1. Cs2Cd3Te4 [#72], temperature: 300: Boltzmann equation in the hybrid HSE06 average κ_L at room temperature (HSE06, BTE) 0.34 W/mK, lowest directional lattice thermal conductivity at room temperature from the Boltzmann transport equation with HSE06 0.23 W/mK, κ_ph anisotropy ratio (max/min, 300 K, HSE06-BTE) 1.76, mean ratio of phonon linewidth to phonon frequency at room temperature from the Boltzmann equation with HSE06 force constants 4.82 %, relative weight of the Wigner coherence term in κ_lat at room temperature (BTE with the HSE06 hybrid functional) 27.58 %
2. NaTa3Ir3CuSn2Sb2 [#160], temperature: 300: Boltzmann equation in the hybrid HSE06 average κ_L at room temperature (HSE06, BTE) 7.19 W/mK, phonon thermal conductivity κ_ph at room temperature in the direction of poorest heat conduction, calculated with HSE06 2.73 W/mK, κ_L,max/κ_L,min (HSE06, 300 K) 3.5, mean relative phonon linewidth at room temperature (HSE06) 0.5 %, relative weight of the Wigner coherence term in κ_lat at room temperature (BTE with the HSE06 hybrid functional) 1.31 %
3. AlVO4 [Cmcm], temperature: 300: Boltzmann equation in the hybrid HSE06 average κ_L at room temperature (HSE06, BTE) 20.71 W/mK, lowest directional lattice thermal conductivity at room temperature from the Boltzmann transport equation with HSE06 17.27 W/mK, κ_ph anisotropy ratio (max/min, 300 K, HSE06-BTE) 1.42, mean ratio of phonon linewidth to phonon frequency at room temperature from the Boltzmann equation with HSE06 force constants 0.98 %, relative weight of the Wigner coherence term in κ_lat at room temperature (BTE with the HSE06 hybrid functional) 1.86 %
4. CsIn(TeO3)BrCl [#2], temperature: 300: Boltzmann equation in the hybrid HSE06 average κ_L at room temperature (HSE06, BTE) 0.48 W/mK, lowest directional lattice thermal conductivity at room temperature from the Boltzmann transport equation with HSE06 0.31 W/mK, κ_ph anisotropy ratio (max/min, 300 K, HSE06-BTE) 2.26, mean ratio of phonon linewidth to phonon frequency at room temperature from the Boltzmann equation with HSE06 force constants 7.12 %, relative weight of the Wigner coherence term in κ_lat at room temperature (BTE with the HSE06 hybrid functional) 33.21 %
5. double perovskite Sr2AlTaO6 [#225], temperature: 300, grain: 20: Boltzmann equation in the hybrid HSE06 average κ_L at room temperature (HSE06, BTE) 8.41 W/mK, lowest directional lattice thermal conductivity at room temperature from the Boltzmann transport equation with HSE06 8.41 W/mK, κ_ph anisotropy ratio (max/min, 300 K, HSE06-BTE) 1.00, mean ratio of phonon linewidth to phonon frequency at room temperature from the Boltzmann equation with HSE06 force constants 2.01 %, relative weight of the Wigner coherence term in κ_lat at room temperature (BTE with the HSE06 hybrid functional) 8.03 %, average lattice thermal conductivity at room temperature for a grain size of 20 nm (HSE06) 5.5 W/mK
6. Ba6CeO8 [Fm-3m], temperature: 300: Boltzmann equation in the hybrid HSE06 average κ_L at room temperature (HSE06, BTE) 1.56 W/mK, lowest directional lattice thermal conductivity at room temperature from the Boltzmann transport equation with HSE06 1.56 W/mK, κ_ph anisotropy ratio (max/min, 300 K, HSE06-BTE) 1.00, mean ratio of phonon linewidth to phonon frequency at room temperature from the Boltzmann equation with HSE06 force constants 7.47 %, relative weight of the Wigner coherence term in κ_lat at room temperature (BTE with the HSE06 hybrid functional) 24.02 %
7. BeZn8As6 [#4], temperature: 300: Boltzmann equation in the hybrid HSE06 average κ_L at room temperature (HSE06, BTE) 1.61 W/mK, lowest directional lattice thermal conductivity at room temperature from the Boltzmann transport equation with HSE06 1.55 W/mK, κ_ph anisotropy ratio (max/min, 300 K, HSE06-BTE) 1.07, mean relative phonon linewidth at room temperature (HSE06) 5.0 %, off-diagonal share of the phonon thermal conductivity at room temperature calculated with HSE06 22 %
8. ζ-V2O5 [#12], temperature: 300: Boltzmann equation in the hybrid HSE06 average κ_L at room temperature (HSE06, BTE) 4.10 W/mK, lowest directional lattice thermal conductivity at room temperature from the Boltzmann transport equation with HSE06 1.97 W/mK, κ_ph anisotropy ratio (max/min, 300 K, HSE06-BTE) 3.32, mean ratio of phonon linewidth to phonon frequency at room temperature from the Boltzmann equation with HSE06 force constants 3.19 %, relative weight of the Wigner coherence term in κ_lat at room temperature (BTE with the HSE06 hybrid functional) 13.54 % [measured: V2O5 (Pmmn): thermal conductivity = 4.4 W/(m K) (298 K)]
9. ZrTiRu3RhAlSi [#160], temperature: 300: Boltzmann equation in the hybrid HSE06 average κ_L at room temperature (HSE06, BTE) 18.30 W/mK, lowest directional lattice thermal conductivity at room temperature from the Boltzmann transport equation with HSE06 18.07 W/mK, κ_ph anisotropy ratio (max/min, 300 K, HSE06-BTE) 1.04, mean ratio of phonon linewidth to phonon frequency at room temperature from the Boltzmann equation with HSE06 force constants 0.30 %, relative weight of the Wigner coherence term in κ_lat at room temperature (BTE with the HSE06 hybrid functional) 1.00 %
10. HgGa2SiP4 [I-42m], temperature: 300, grain: 50: Boltzmann equation in the hybrid HSE06 average κ_L at room temperature (HSE06, BTE) 14.72 W/mK, lowest directional lattice thermal conductivity at room temperature from the Boltzmann transport equation with HSE06 13.01 W/mK, κ_ph anisotropy ratio (max/min, 300 K, HSE06-BTE) 1.20, mean ratio of phonon linewidth to phonon frequency at room temperature from the Boltzmann equation with HSE06 force constants 0.58 %, relative weight of the Wigner coherence term in κ_lat at room temperature (BTE with the HSE06 hybrid functional) 0.41 %, average lattice thermal conductivity at room temperature for a grain size of 50 nm (HSE06) 4 W/mK
11. MgCdZn2Se4 [#121], temperature: 300: Boltzmann equation in the hybrid HSE06 average κ_L at room temperature (HSE06, BTE) 7.94 W/mK, lowest directional lattice thermal conductivity at room temperature from the Boltzmann transport equation with HSE06 7.70 W/mK, κ_ph anisotropy ratio (max/min, 300 K, HSE06-BTE) 1.05, mean ratio of phonon linewidth to phonon frequency at room temperature from the Boltzmann equation with HSE06 force constants 0.96 %
12. Zn3Si2O7 [#20], temperature: 300: Boltzmann equation in the hybrid HSE06 average κ_L at room temperature (HSE06, BTE) 12.04 W/mK, lowest directional lattice thermal conductivity at room temperature from the Boltzmann transport equation with HSE06 10.60 W/mK, κ_ph anisotropy ratio (max/min, 300 K, HSE06-BTE) 1.27, mean ratio of phonon linewidth to phonon frequency at room temperature from the Boltzmann equation with HSE06 force constants 1.34 %, relative weight of the Wigner coherence term in κ_lat at room temperature (BTE with the HSE06 hybrid functional) 2.14 %
13. SnGeO3 [#148], temperature: 300: Boltzmann equation in the hybrid HSE06+D3 average κ_L at room temperature (HSE06, BTE) 19.59 W/mK, mean ratio of phonon linewidth to phonon frequency at room temperature from the Boltzmann equation with HSE06 force constants 1.10 %, relative weight of the Wigner coherence term in κ_lat at room temperature (BTE with the HSE06 hybrid functional) 1.00 %
14. CdZnTeS [#156], temperature: 300: Boltzmann equation in the hybrid HSE06 average κ_L at room temperature (HSE06, BTE) 10.91 W/mK, lowest directional lattice thermal conductivity at room temperature from the Boltzmann transport equation with HSE06 9.69 W/mK, κ_ph anisotropy ratio (max/min, 300 K, HSE06-BTE) 1.19, mean ratio of phonon linewidth to phonon frequency at room temperature from the Boltzmann equation with HSE06 force constants 1.13 %, relative weight of the Wigner coherence term in κ_lat at room temperature (BTE with the HSE06 hybrid functional) 0.31 %
15. MgNiO2 [#123], temperature: 300: Boltzmann equation in the hybrid HSE06 (remark: without scattering by spins) average κ_L at room temperature (HSE06, BTE) 43.25 W/mK, lowest directional lattice thermal conductivity at room temperature from the Boltzmann transport equation with HSE06 40.93 W/mK, κ_ph anisotropy ratio (max/min, 300 K, HSE06-BTE) 1.09
16. ZnSnTeO6 [#102], temperature: 300: Boltzmann equation in the hybrid HSE06 average κ_L at room temperature (HSE06, BTE) 14.32 W/mK, lowest directional lattice thermal conductivity at room temperature from the Boltzmann transport equation with HSE06 14.21 W/mK, κ_ph anisotropy ratio (max/min, 300 K, HSE06-BTE) 1.02, mean ratio of phonon linewidth to phonon frequency at room temperature from the Boltzmann equation with HSE06 force constants 1.26 %, relative weight of the Wigner coherence term in κ_lat at room temperature (BTE with the HSE06 hybrid functional) 2.48 %
17. Hf2TaO2N3 [#63], temperature: 300, grain: 20: Boltzmann equation in the hybrid HSE06 average κ_L at room temperature (HSE06, BTE) 15.15 W/mK, lowest directional lattice thermal conductivity at room temperature from the Boltzmann transport equation with HSE06 11.31 W/mK, κ_ph anisotropy ratio (max/min, 300 K, HSE06-BTE) 1.55, mean ratio of phonon linewidth to phonon frequency at room temperature from the Boltzmann equation with HSE06 force constants 1.40 %, relative weight of the Wigner coherence term in κ_lat at room temperature (BTE with the HSE06 hybrid functional) 2.50 %, average lattice thermal conductivity at room temperature for a grain size of 20 nm (HSE06) 5 W/mK
18. Cu5ZnPt2O8 [#71], temperature: 300: Boltzmann equation in the hybrid HSE06 (remark: without scattering by spins) average κ_L at room temperature (HSE06, BTE) 24.75 W/mK, lowest directional lattice thermal conductivity at room temperature from the Boltzmann transport equation with HSE06 17.24 W/mK, κ_ph anisotropy ratio (max/min, 300 K, HSE06-BTE) 1.75
19. hexagonal YGaO3 [#185], temperature: 300: Boltzmann equation in the hybrid HSE06 average κ_L at room temperature (HSE06, BTE) 10.32 W/mK, lowest directional lattice thermal conductivity at room temperature from the Boltzmann transport equation with HSE06 8.75 W/mK, κ_ph anisotropy ratio (max/min, 300 K, HSE06-BTE) 1.54, mean ratio of phonon linewidth to phonon frequency at room temperature from the Boltzmann equation with HSE06 force constants 2.99 %, relative weight of the Wigner coherence term in κ_lat at room temperature (BTE with the HSE06 hybrid functional) 7.87 %
20. AgInSi2As4 [#82], temperature: 300, grain: 50: Boltzmann equation in the hybrid HSE06 average κ_L at room temperature (HSE06, BTE) 7.58 W/mK, lowest directional lattice thermal conductivity at room temperature from the Boltzmann transport equation with HSE06 6.63 W/mK, κ_ph anisotropy ratio (max/min, 300 K, HSE06-BTE) 1.22, mean ratio of phonon linewidth to phonon frequency at room temperature from the Boltzmann equation with HSE06 force constants 0.96 %, relative weight of the Wigner coherence term in κ_lat at room temperature (BTE with the HSE06 hybrid functional) 0.98 %, average lattice thermal conductivity at room temperature for a grain size of 50 nm (HSE06) 2.4 W/mK
21. Sr3WO6 [#14], temperature: 300: Boltzmann equation in the hybrid HSE06 average κ_L at room temperature (HSE06, BTE) 1.66 W/mK, lowest directional lattice thermal conductivity at room temperature from the Boltzmann transport equation with HSE06 1.57 W/mK, κ_ph anisotropy ratio (max/min, 300 K, HSE06-BTE) 1.14, mean ratio of phonon linewidth to phonon frequency at room temperature from the Boltzmann equation with HSE06 force constants 4.80 %, relative weight of the Wigner coherence term in κ_lat at room temperature (BTE with the HSE06 hybrid functional) 28.00 %
22. AgPtRhO4 [#10], temperature: 300: Boltzmann equation in the hybrid HSE06 average κ_L at room temperature (HSE06, BTE) 56.64 W/mK, phonon thermal conductivity κ_ph at room temperature in the direction of poorest heat conduction, calculated with HSE06 20.63 W/mK, κ_L,max/κ_L,min (HSE06, 300 K) 4.2, mean relative phonon linewidth at room temperature (HSE06) 1.1 %, relative weight of the Wigner coherence term in κ_lat at room temperature (BTE with the HSE06 hybrid functional) 0.00 %
23. SiB4O8 [#5], temperature: 300: Boltzmann equation in the hybrid HSE06 average κ_L at room temperature (HSE06, BTE) 62.05 W/mK, lowest directional lattice thermal conductivity at room temperature from the Boltzmann transport equation with HSE06 48.74 W/mK, κ_ph anisotropy ratio (max/min, 300 K, HSE06-BTE) 1.67, mean ratio of phonon linewidth to phonon frequency at room temperature from the Boltzmann equation with HSE06 force constants 0.40 %, relative weight of the Wigner coherence term in κ_lat at room temperature (BTE with the HSE06 hybrid functional) 0.28 %
24. RbTaN2 [#33], temperature: 300: Boltzmann equation in the hybrid HSE06 average κ_L at room temperature (HSE06, BTE) 1.46 W/mK, lowest directional lattice thermal conductivity at room temperature from the Boltzmann transport equation with HSE06 1.27 W/mK, κ_ph anisotropy ratio (max/min, 300 K, HSE06-BTE) 1.34, mean ratio of phonon linewidth to phonon frequency at room temperature from the Boltzmann equation with HSE06 force constants 6.16 %, relative weight of the Wigner coherence term in κ_lat at room temperature (BTE with the HSE06 hybrid functional) 32.32 %
25. BeBON [#160], temperature: 300, grain: 20: Boltzmann equation in the hybrid HSE06 average κ_L at room temperature (HSE06, BTE) 456.61 W/mK, lowest directional lattice thermal conductivity at room temperature from the Boltzmann transport equation with HSE06 301.12 W/mK, κ_ph anisotropy ratio (max/min, 300 K, HSE06-BTE) 1.77, mean ratio of phonon linewidth to phonon frequency at room temperature from the Boltzmann equation with HSE06 force constants 0.10 %, relative weight of the Wigner coherence term in κ_lat at room temperature (BTE with the HSE06 hybrid functional) 0.12 %, average lattice thermal conductivity at room temperature for a grain size of 20 nm (HSE06) 54.3 W/mK
26. Ca2PtO4 [#55], temperature: 300: Boltzmann equation in the hybrid HSE06 average κ_L at room temperature (HSE06, BTE) 15.94 W/mK, phonon thermal conductivity κ_ph at room temperature in the direction of poorest heat conduction, calculated with HSE06 7.28 W/mK, κ_L,max/κ_L,min (HSE06, 300 K) 4.1, mean relative phonon linewidth at room temperature (HSE06) 1.2 %, relative weight of the Wigner coherence term in κ_lat at room temperature (BTE with the HSE06 hybrid functional) 2.00 %
27. CsTlTi4V6O24 [R-3], temperature: 300: Boltzmann equation in the hybrid HSE06 average κ_L at room temperature (HSE06, BTE) 1.48 W/mK, lowest directional lattice thermal conductivity at room temperature from the Boltzmann transport equation with HSE06 1.47 W/mK, κ_ph anisotropy ratio (max/min, 300 K, HSE06-BTE) 1.02, mean ratio of phonon linewidth to phonon frequency at room temperature from the Boltzmann equation with HSE06 force constants 6.10 %, relative weight of the Wigner coherence term in κ_lat at room temperature (BTE with the HSE06 hybrid functional) 63.65 %
28. Be2B2O5 [Cm], temperature: 300: Boltzmann equation in the hybrid HSE06 average κ_L at room temperature (HSE06, BTE) 111.09 W/mK, lowest directional lattice thermal conductivity at room temperature from the Boltzmann transport equation with HSE06 62.41 W/mK, κ_ph anisotropy ratio (max/min, 300 K, HSE06-BTE) 3.04, mean ratio of phonon linewidth to phonon frequency at room temperature from the Boltzmann equation with HSE06 force constants 0.30 %, relative weight of the Wigner coherence term in κ_lat at room temperature (BTE with the HSE06 hybrid functional) 0.00 %
29. B3 AlP, temperature: 300: Boltzmann equation in the hybrid HSE06+D3 average κ_L at room temperature (HSE06, BTE) 111.49 W/mK, lowest directional lattice thermal conductivity at room temperature from the Boltzmann transport equation with HSE06 111.49 W/mK, κ_ph anisotropy ratio (max/min, 300 K, HSE06-BTE) 1.00, mean ratio of phonon linewidth to phonon frequency at room temperature from the Boltzmann equation with HSE06 force constants 0.40 %, relative weight of the Wigner coherence term in κ_lat at room temperature (BTE with the HSE06 hybrid functional) 0.00 % [measured: thermal conductivity = 90 W/(m K) (zincblende, 298 K)]
30. BaPbLa2Ga2O8 [#4], temperature: 300: Boltzmann equation in the hybrid HSE06 average κ_L at room temperature (HSE06, BTE) 1.30 W/mK, lowest directional lattice thermal conductivity at room temperature from the Boltzmann transport equation with HSE06 1.26 W/mK, κ_ph anisotropy ratio (max/min, 300 K, HSE06-BTE) 1.06, mean relative phonon linewidth at room temperature (HSE06) 4.3 %, relative weight of the Wigner coherence term in κ_lat at room temperature (BTE with the HSE06 hybrid functional) 34.24 %
31. normal spinel MgAl2O4, temperature: 300, grain: 20: Boltzmann equation in the hybrid HSE06 average κ_L at room temperature (HSE06, BTE) 36.16 W/mK, lowest directional lattice thermal conductivity at room temperature from the Boltzmann transport equation with HSE06 36.16 W/mK, κ_ph anisotropy ratio (max/min, 300 K, HSE06-BTE) 1.00, mean ratio of phonon linewidth to phonon frequency at room temperature from the Boltzmann equation with HSE06 force constants 0.79 %, relative weight of the Wigner coherence term in κ_lat at room temperature (BTE with the HSE06 hybrid functional) 3.45 %, average lattice thermal conductivity at room temperature for a grain size of 20 nm (HSE06) 10.2 W/mK [measured: thermal conductivity = 15 W/(m K) (spinel, single crystal, 298 K)]
32. anatase (TiO2), temperature: 300: Boltzmann equation in the hybrid HSE06 average κ_L at room temperature (HSE06, BTE) 10.31 W/mK, lowest directional lattice thermal conductivity at room temperature from the Boltzmann transport equation with HSE06 6.31 W/mK, κ_ph anisotropy ratio (max/min, 300 K, HSE06-BTE) 1.95, mean ratio of phonon linewidth to phonon frequency at room temperature from the Boltzmann equation with HSE06 force constants 3.74 %, relative weight of the Wigner coherence term in κ_lat at room temperature (BTE with the HSE06 hybrid functional) 6.15 % [measured: TiO2 (anatase, I41/amd): thermal conductivity = 5.7 W/(m K) (300 nm polycrystalline sputtered film, through-thickness, electrical conductivity below 3 S/m, pulsed light heating thermoreflectance)]